Calculations on an isolated pair of neutral Sb and Pt atoms (lowest electronic state found, classical scattering by the repulsive part of the potential, by centre-of-mass energy) with scalar-relativistic Hartree-Fock (remark: not checked against measurements) yield a momentum-transfer cross section (at 100 eV) of 5.77 Å², a momentum-transfer cross section (at 300 eV) of 3.82 Å², a momentum-transfer cross section (at 1000 eV) of 2.20 Å² and a momentum-transfer cross section (at 3000 eV) of 1.24 Å².
Calculations on a pair of neutral Xe and Hf atoms in vacuum (lowest-lying state found, classical elastic scattering, repulsive part of the interaction, vs. relative kinetic energy) with scalar-relativistic Hartree-Fock (remark: not checked against measurements) yield a momentum-transfer cross section (at 100 eV) of 6.19 Å², a momentum-transfer cross section (at 300 eV) of 3.83 Å², a momentum-transfer cross section (at 1000 eV) of 2.12 Å² and a momentum-transfer cross section (at 3000 eV) of 1.19 Å².
Calculations on a free pair of neutral argon atoms (lowest-lying state found, classical elastic scattering, repulsive part of the interaction, vs. relative kinetic energy) with scalar-relativistic PBE0 (remark: the same calculation in r2SCAN missed its lab check on noble gases' repulsion below 80 eV) yield a momentum-transfer cross section (at 100 eV) of 3.72 Å², a momentum-transfer cross section (at 300 eV) of 2.05 Å², a momentum-transfer cross section (at 1000 eV) of 0.894 Å² and a momentum-transfer cross section (at 3000 eV) of 0.383 Å².
With scalar-relativistic LDA, we obtain for an isolated pair of neutral B and Zr atoms (lowest electronic state found, classical scattering by the repulsive part of the potential, by centre-of-mass energy) (remark: not checked against measurements) a momentum-transfer cross section (at 100 eV) of 2.35 Å², a momentum-transfer cross section (at 300 eV) of 1.33 Å², a momentum-transfer cross section (at 1000 eV) of 0.599 Å² and a momentum-transfer cross section (at 3000 eV) of 0.251 Å².